Compound  System  Functional  Remark  Binding constant expressed as log10 K at 25 °C
reaction [Au(C3H4N2)(H2O)3]³⁺ + C3H4N2 ⇌ [Au(C3H4N2)2(H2O)2]³⁺ + H2O in aqueous solution  ligand, in any protonation state: imidazole  PBE0-D3(BJ)/SMD//B3LYP-D4 with no outer waters  the same calculation in ωB97M-V/SMD missed its lab check; the method's mean absolute error on like measurements is 10.0 log units  20.9